Within ωB97M-V//ωB97X-D3(BJ), the gas-phase dissociation B(O)H⁺ → BO + H⁺ (remark: not checked against measurements) is found to have an energy of dissociation at 0 K of 5.21 eV.
the aqueous cleavage of the Si-Si bond of Si(OH)-Si under the dimer of a nine-atom cage cut from Si(100) and capped with H (a cluster model of silicon) by water (neat H₂O, direct path not via an adduct, 3 added explicit H₂O) was studied in LC-ωPBE-D3(BJ)/SMD//B3LYP-D4 (remark: this method missed its lab check), where its activation free energy at 25 °C (largest rise from the reactants or any earlier minimum) equals 106.1 kJ mol⁻¹ and its decadic logarithm of the Eyring–Polanyi rate per bond in s⁻¹ at 25 °C in neat water equals -5.8.
Pca2₁ Hf0.5Zr0.5O2 with 6.25% Sc on cation sites, compensated by vacancies on 1.56% of O sites (Hf15Zr15Sc2O63 SQS (one configuration), (111) film strained biaxially by +1%, collective polarization reversal with role reversal of polar and spacer layers) was studied in r2SCAN+rVV10, where its anion switching displacement relative to the cations (mean) equals 0.521 Å and its effective anion charge averaged over the switching path equals -1.96 e.
An O atom (bonded to 1 In, 2 Ga and 1 Zn; to 2 Ga and 1 Zn without the defect; 3.94 Å from the defect) at interstitial H (charge -1; as a hydroxyl; nearest metals Zn at 2.3 Å, In at 2.5 Å, Zn at 2.5 Å, In at 2.6 Å and Ga at 2.7 Å) in amorphous InGaZnO_x (In/Ga/Zn molar ratio 2/1/2) was studied in LAK on r2SCAN geometries (remark: such values missed their lab check; a learned potential made the glass; it may ionize in a larger cell; metals trap two of the electrons, and in HSE06 such forms are almost never as stable as charge +1; includes a lasting rearrangement of the glass), where its ¹⁷O NMR quadrupolar coupling parameter C_Q equals 2.19 MHz.